K3BiF6 (space group R3) by SevenNet-l3i5 (machine-learned potential) → GH 11.83 GPa, Hill-averaged Young's modulus 30.97 GPa, elastic stiffness coefficient c11 48.19 GPa, elastic stiffness coefficient c12 24.72 GPa, elastic stiffness coefficient c13 18.48 GPa, elastic stiffness coefficient c33 32.17 GPa
monoclinic Pb₃Se₂Te (space group C2/c, No. 15) by DFT-r2SCAN → V/N 31.3 Å3/atom
monoclinic TiMoGe₄ (titanium molybdenum germanide) (space group C2/m, No. 12), at the lattice parameters of VMoGe₄ by DFT-PBEsol → density of states N(E) averaged over approximately EF ± 0.2 eV 0.340 states/eV per atom, ħω_p (directional average) 4.749 eV, bulk resistivity × MFP, directional mean 14.02 10⁻¹⁶ Ω m²
Ba4O3 (space group P-43m), +3.6% biaxial strain in the (111) plane by DFT-r2SCAN → V/N 32.8 Å3/atom
rhombohedral YInSSe (space group R3m, No. 160) by DFT-PBEsol → Debye temperature derived from elastic moduli 219.9 K
tetragonal intermetallic MgLa₂Y (space group P4mm, No. 99) by DFT-r2SCAN → product of resistivity and electron mean free path in the ab plane 15.32 10⁻¹⁶ Ω m², ρλ along the c-axis 15.75 10⁻¹⁶ Ω m²
triclinic KB₃S₅ (space group P1, No. 1), uniaxial [010] strain of +2.4% by BEEF-vdW → strain-induced change in total energy 4.357 meV per atom, uniaxial stress (tension positive) 2.748 GPa
tetragonal intermetallic ScNb₂Mn₃ (space group P4/mmm, No. 123) by DFT-HSE06 (remark: doubtful: the run may have ended in a false, metastable or unconverged electronic or spin state) → V/N 15.8 Å3/atom